Task: estimate the DFT (PBE) result for the (10-11) face of zirconium cobalt germanide (ZrCo6Ge6) (space group P6/mmm, #191) (7.6 Å thick layer).
Answer: density of states within about 0.2 eV of the Fermi level 0.805 states/eV per atom

Task: estimate the revPBE+D3(BJ) result for Rb2H4ZnCdO2I6 (space group P1) (remark: doubtful: it includes the strain energy of another functional's geometry).
Answer: energy of mixing from RbH2CdOI3 and RbH2ZnOI3 in the Cc structure -1.138 meV/atom

Q: What does PBE+D3(BJ) give for BiSbTe3 (space group Cm, #8)?
A: The mean spacing of the layers is 10.04 Å.

Task: estimate the DFT (PBEsol) result for K2NaAu3Sb2 (space group R-3m) (remark: doubtful: it includes the strain energy of another functional's geometry).
Answer: formation energy -0.3 eV per atom